## Pt2Si2S3O3 [Cm]
SCAN+rVV10 results
energy of formation: -1.25 eV per atom

## Sc2SnP [R-3m]
HSE06 results
calculated band gap: 0.00 eV

## HfCoCuSi2 [I-4m2]
r2SCAN results
lowest optical phonon at the zone centre (negative if imaginary): 122.8 cm⁻¹

## MoRuIrO₆ [#156], biaxial ε∥ = -1%, (0001) plane
HSE06 results
calculated band gap: 0.00 eV

## CsKLa₂O₄ [#187]
PET-OMat-S+D3(BJ) (machine-learned potential) results
bulk modulus: 67 GPa

## BeCd2S2Se [Imm2]
PBEsol results
transverse speed of sound in a polycrystal: 2.238 km/s
elastic Debye temperature: 267.9 K

## Mg₂ScPd₃ [#123], uniaxially strained by -1.5% along [110]
AM05 results
volume: 16.2 Å³ per atom

## RbTlO₂ [#160]
SOGGA results
remark: doubtful
mean electronic relative permittivity: 5.086
long-wavelength refractive index (mean over directions): 2.255

## PbSnSSe [#160], at 1 GPa
r2SCAN+SOC results
volume: 26.5 Å³ per atom

## LiCa₂NS [#123]
CAM-B3LYP results
calculated band gap: 5.05 eV

## alpha-gallium sesquioxide, -3.6% equibiaxial strain in (10-10), other strain components zero
BLYP results
energy relative to the unstrained cell: 36.76 meV/atom
mean in-plane stress, positive in tension: -16.93 GPa

## K₂HgCl₄ [#12]
PET-OMat-S+D3(BJ) (machine-learned potential) results
energy of formation: -1.64 eV per atom